First-principles data

The (110) surface of Co2AgAl3 [P4/mmm] (10.0 Å film) was studied in r²SCAN, where its N(E) within ~0.2 eV of EF equals 0.497 states/eV per atom.

Within r²SCAN, rhombohedral Pt4Ag [#166] is found to have a N(E) within ~0.2 eV of EF of 1.264 states/eV per atom.

Within HSE, the (1 1 1) surface plane of cubic Ir3Rh [#221] (d_slab = 17.6 Å) (remark: doubtful) is found to have a N(E) within ~0.2 eV of EF of 0.859 states/eV per atom.

The (0 1 0) surface plane of orthorhombic V3C [#62] (d_slab = 13.1 Å) was studied in r²SCAN+rVV10, where its N(E) within ~0.2 eV of EF equals 0.837 states/eV per atom.